Computed values

1. La2O2S (space group P-3m1), temperature: 300, grain: 20: Boltzmann equation in PET-MAD, on a structure that the potential relaxed and DFT didn't mean lattice thermal conductivity in grains of 20 nm at 300 K by the Boltzmann equation in a learned potential 3.04 W/(m K)
2. Al1 N1 O1 Zn1 (space group Pmm2, no. 25), temperature: 300, grain: 20: Boltzmann equation in PET-MAD, on a structure that the potential relaxed and DFT didn't mean lattice thermal conductivity in grains of 20 nm at 300 K by the Boltzmann equation in a learned potential 11.74 W/(m K)
3. Hf1 O6 Sn2 (space group Pnnm, no. 58), temperature: 300, grain: 20: Boltzmann equation in PET-MAD, on a structure that the potential relaxed and DFT didn't mean lattice thermal conductivity in grains of 20 nm at 300 K by the Boltzmann equation in a learned potential 7.66 W/(m K)
4. Al2SnO5 (space group C2/m), temperature: 300, grain: 20: Boltzmann equation in PET-MAD, on a structure that the potential relaxed and DFT didn't mean lattice thermal conductivity in grains of 20 nm at 300 K by the Boltzmann equation in a learned potential 5.11 W/(m K)
5. ordered Ta0.75Nb0.25BO4 (space group P-4m2, no. 115), temperature: 300, grain: 20: Boltzmann equation in PET-MAD, on a structure that the potential relaxed and DFT didn't mean lattice thermal conductivity in grains of 20 nm at 300 K by the Boltzmann equation in a learned potential 6.99 W/(m K)
6. CaZrP2O8 (space group I-4m2), temperature: 300, grain: 20: Boltzmann equation in PET-MAD, on a structure that the potential relaxed and DFT didn't mean lattice thermal conductivity in grains of 20 nm at 300 K by the Boltzmann equation in a learned potential 4.87 W/(m K)
7. Be2 Ge1 S4 (space group I-42m, no. 121), temperature: 300, grain: 20: Boltzmann equation in PET-MAD, on a structure that the potential relaxed and DFT didn't mean lattice thermal conductivity in grains of 20 nm at 300 K by the Boltzmann equation in a learned potential 5.19 W/(m K)
8. CuAu-ordered Ga0.5Al0.5N (space group P-4m2, no. 115), temperature: 300, grain: 20: Boltzmann equation in PET-MAD, on a structure that the potential relaxed and DFT didn't mean lattice thermal conductivity in grains of 20 nm at 300 K by the Boltzmann equation in a learned potential 18.04 W/(m K)
9. B1 Li1 O2 (space group P-4m2, no. 115), temperature: 300, grain: 20: Boltzmann equation in PET-MAD, on a structure that the potential relaxed and DFT didn't mean lattice thermal conductivity in grains of 20 nm at 300 K by the Boltzmann equation in a learned potential 31.53 W/(m K)
10. Ga1 N1 O1 Zn1 (space group P3m1, no. 156), temperature: 300, grain: 20: Boltzmann equation in PET-MAD, on a structure that the potential relaxed and DFT didn't mean lattice thermal conductivity in grains of 20 nm at 300 K by the Boltzmann equation in a learned potential 11.08 W/(m K)
11. Ca1 In2 N2 (space group R-3m, no. 166), temperature: 300, grain: 20: Boltzmann equation in PET-MAD, on a structure that the potential relaxed and DFT didn't mean lattice thermal conductivity in grains of 20 nm at 300 K by the Boltzmann equation in a learned potential 4.48 W/(m K)
12. ordered Mg0.5Zn0.5O (space group P-4m2, no. 115), temperature: 300, grain: 20: Boltzmann equation in PET-MAD, on a structure that the potential relaxed and DFT didn't mean lattice thermal conductivity in grains of 20 nm at 300 K by the Boltzmann equation in a learned potential 11.13 W/(m K)
13. Ca2Mg2AlON3 (space group P63mc), temperature: 300, grain: 20: Boltzmann equation in PET-MAD, on a structure that the potential relaxed and DFT didn't mean lattice thermal conductivity in grains of 20 nm at 300 K by the Boltzmann equation in a learned potential 3.83 W/(m K)
14. BeAlAsTe (space group P3m1), temperature: 300, grain: 20: Boltzmann equation in PET-MAD, on a structure that the potential relaxed and DFT didn't mean lattice thermal conductivity in grains of 20 nm at 300 K by the Boltzmann equation in a learned potential 6.21 W/(m K)
15. Lu2 O2 S1 (space group P-3m1, no. 164), temperature: 300, grain: 20: Boltzmann equation in PET-MAD, on a structure that the potential relaxed and DFT didn't mean lattice thermal conductivity in grains of 20 nm at 300 K by the Boltzmann equation in a learned potential 4.47 W/(m K)
16. Be3N2 (space group P63/mmc), temperature: 300, grain: 20: Boltzmann equation in PET-MAD, on a structure that the potential relaxed and DFT didn't mean lattice thermal conductivity in grains of 20 nm at 300 K by the Boltzmann equation in a learned potential 9.99 W/(m K)
17. Al1 Ge2 P1 (space group R3m, no. 160), temperature: 300, grain: 20: Boltzmann equation in PET-MAD, on a structure that the potential relaxed and DFT didn't mean lattice thermal conductivity in grains of 20 nm at 300 K by the Boltzmann equation in a learned potential 7.75 W/(m K)
18. Au1 S2 Sc1 (space group R-3m, no. 166), temperature: 300, grain: 20: Boltzmann equation in PET-MAD, on a structure that the potential relaxed and DFT didn't mean lattice thermal conductivity in grains of 20 nm at 300 K by the Boltzmann equation in a learned potential 3.35 W/(m K)
19. Hf1 O4 Sn1 (space group Cmmm, no. 65), temperature: 300, grain: 20: Boltzmann equation in PET-MAD, on a structure that the potential relaxed and DFT didn't mean lattice thermal conductivity in grains of 20 nm at 300 K by the Boltzmann equation in a learned potential 9.62 W/(m K)
20. Ge1 O6 Sr2 Ti1 (space group Fm-3m, no. 225), temperature: 300, grain: 20: Boltzmann equation in PET-MAD, on a structure that the potential relaxed and DFT didn't mean lattice thermal conductivity in grains of 20 nm at 300 K by the Boltzmann equation in a learned potential 5.93 W/(m K)